Simulation summary

crystal & space group & functional & C33 [GPa] & C44 [GPa] & ν$_{H}$ & polycrystalline longitudinal sound velocity [km s⁻¹] & shear sound speed (polycrystalline) [km s⁻¹] & Debye temperature (elastic) [K] \\
\hline
Sc4CdCu2Zn & R-3m & DFT-PBEsol & 160.3 & 33.22 & 0.309 & 5.000 & 2.630 & 333.4 \\
Sr$_{5}$Ag & P4/mmm, tetragonal & DFT-PBEsol & 24.46 & 12.85 & 0.259 & 2.883 & 1.645 & 154.9 \\
Ta$_{2}$Au$_{2}$C & R-3m, rhombohedral & DFT-HSE06 & 306.3 & 76.73 & 0.362 & 4.127 & 1.921 & 259.1 \\
CdH$_{12}$TeO$_{9}$ & R3, rhombohedral & DFT-r2SCAN & 42.17 & 5.44 & 0.365 & 3.969 & 1.832 & 290.5 \\
Ti4InN2S & P-6m2 & DFT-HSE06 & 316.4 & 120.5 & 0.221 & 7.260 & 4.347 & 608.1 \\
LaZnGe & P6$_{3}$/mmc, hexagonal & WC & 112.0 & 62.68 & 0.207 & 4.824 & 2.933 & 342.1 \\
SnGeSe$_{4}$ & P-42c, tetragonal & DFT-r2SCAN & 35.58 & 20.70 & 0.303 & 2.822 & 1.499 & 161.4 \\
Li2CdSiS4 & I-42m & DFT-PBEsol & 52.75 & 20.53 & 0.321 & 4.922 & 2.526 & 309.6 \\